Calculated properties

| Compound | Symmetry | Functional | Result | lab value |
|---|---|---|---|---|
| bixbyite In2O3 | Ia-3 | DFT-r2SCAN | crystal density 7.04 g/cm3; energy above the lowest-energy combination of other phases -519 meV per atom; E$_{coh}$ 4.51 eV/atom | density = 7.2 g/cm³, cohesive energy = 4.46 eV per atom (heats of formation) |
| K5AuI4 | I4/mmm | r2SCAN+rVV10 | crystal density 3.58 g/cm3; energy above the lowest-energy combination of other phases 34 meV per atom; E$_{coh}$ 2.80 eV/atom | - |
| Pb2TiO(AsO4)2 | C2/c | DFT-r2SCAN | crystal density 6.72 g/cm3; energy above the lowest-energy combination of other phases 8 meV per atom; E$_{coh}$ 4.81 eV/atom | - |
| tetragonal Ra$_4$ZrTi$_3$O$_{12}$ | I4mm, No. 107 | DFT-HSE06 | crystal density 7.90 g/cm3; energy above the lowest-energy combination of other phases 20 meV per atom | - |
| hexagonal Y$_5$Sb$_3$ | P6$_3$/mcm, No. 193 | DFT-r2SCAN | crystal density 6.08 g/cm3; energy above the lowest-energy combination of other phases -17 meV per atom; E$_{coh}$ 4.62 eV/atom; total density of states (TDOS) at E$_F$ 0.61 per eV per atom | - |
| tetragonal MgCdZn$_2$S$_4$ | I-42m, No. 121 | DFT-r2SCAN | crystal density 3.80 g/cm3; energy above the lowest-energy combination of other phases 23 meV per atom; E$_{coh}$ 3.27 eV/atom | - |
| monoclinic MgMn$_6$O$_{12}$ | Cc, No. 9 | DFT-r2SCAN | crystal density 4.69 g/cm3; energy above the lowest-energy combination of other phases 21 meV per atom; E$_{coh}$ 5.03 eV/atom | - |
| trigonal diniobium carbide | P-3m1, No. 164 | rev-vdW-DF2 | crystal density 7.81 g/cm3; energy above the lowest-energy combination of other phases 15 meV per atom; total density of states (TDOS) at E$_F$ 0.41 per eV per atom | density = 7.85 g/cm³ (Mo2C type, x-ray) |